We ran PBEsol on the band of the antisymmetric Si-O stretch of O bonded to two Si (one mode per cell) at the reacting site after the step O-H* + SiPh(OMe)3 → O-SiPh(OMe)2* + MeOH on α-cristobalite SiO2(101) with 4.9 single silanols per nm² (1.6 nm² cell) (remark: not checked against measurements; the product may have lower forms) and found that its infrared intensity I⊥ (per cell, field perpendicular to the surface plane) is 260 km/mol.